Computed values

1. K₂B₄O₅(OH)₄·H₂O (#2), (011) facet: r²SCAN ionization energy 6.00 eV
2. Pb3(AsO4)2 (R-3m), (0001) surface: r²SCAN ionization energy 5.46 eV
3. MnAsSe₃ (#12), (001) facet: r2SCAN+rVV10 ionization energy 5.68 eV
4. CALYO (#63), (010) facet: r²SCAN ionization energy 5.04 eV
5. barium tin oxide BaSn₂O₅ (#62), (001) facet: r²SCAN ionization energy 5.93 eV
6. barium tantalum oxide Ba₅Ta₄O₁₅ (#164), (0001) facet: r²SCAN ionization energy 4.97 eV
7. silver indium selenide (#166), (101̄4) facet: r²SCAN ionization energy 4.93 eV
8. LaBiOS2 (P4/nmm), (001) surface: r2SCAN+D4 ionization energy 5.31 eV
9. strontium silver selenide SrAg₂Se₂ (#164), (101̄1) facet: r²SCAN ionization energy 4.62 eV
10. potassium bismuth oxide KBiO₂ (#15), (010) facet: r²SCAN ionization energy 4.02 eV
11. CsBiSiS4 (P21/c), (100) surface: r2SCAN+rVV10 ionization energy 4.05 eV
12. NiGeO3 (R-3), (0001) surface: r2SCAN+U ionization energy 5.76 eV
13. Ca₂Mg(BO₃)₂ (#12), (112̄) facet: r²SCAN ionization energy 5.52 eV
14. V₂O₂(OH)₃ (#8), (010) facet: r2SCAN+D4 ionization energy 4.63 eV
15. LN-type zinc metastannate, (112̄0) facet: r²SCAN ionization energy 7.21 eV
16. β-lead dioxide, (110) facet: r2SCAN+U+rVV10 ionization energy 7.81 eV
17. mercury cadmium sulfide HgCdS₂ (#122), (110) facet: r2SCAN+rVV10 ionization energy 6.02 eV
18. In2SiSe (I-42d), (110) surface: r2SCAN+rVV10 ionization energy 5.15 eV
19. wurtz-stannite Ag₂CdSiS₄, (010) facet: r2SCAN+rVV10 ionization energy 5.69 eV
20. Tl2Cu2SnTe4 (Fmm2), (110) surface: r²SCAN ionization energy 5.07 eV
21. potassium praseodymium molybdenum oxide KPrMo₂O₈ (#15), (001) facet: r²SCAN (remark: 4f levels left out) ionization energy 7.11 eV
22. CdIn4Bi4S (R3m), (11-20) surface: r2SCAN+rVV10 ionization energy 4.51 eV
23. KMgSbTe₃ (#11), (101̄) facet: r2SCAN+rVV10 ionization energy 3.56 eV
24. chromium(III) oxychloride (#59), (001) facet: r2SCAN+rVV10 ionization energy 6.40 eV
25. thallium holmium telluride Tl₉HoTe₆ (#87), (001) facet: r2SCAN+rVV10 (remark: 4f levels left out) ionization energy 4.52 eV
26. Cs₆SeI₄ (#167), (112̄0) facet: r2SCAN+rVV10 ionization energy 3.62 eV
27. perovskite ThTaN₃, (110) facet: r2SCAN+rVV10 ionization energy 5.22 eV
28. barium yttrium fluoride Ba₃Y₂F₁₂ (#127), (201) facet: r²SCAN ionization energy 8.32 eV
29. potassium lanthanum molybdenum oxide KLaMo₂O₈ (#12), (110) facet: r2SCAN+rVV10 ionization energy 6.32 eV
30. double perovskite Ba2MnWO6 (Fm-3m), (110) surface: r2SCAN+U ionization energy 4.85 eV
31. Zn₂SiSe₄ (#82), (100) facet: r2SCAN+rVV10 ionization energy 5.58 eV
32. trirutile magnesium tantalate, (110) facet: r²SCAN ionization energy 7.95 eV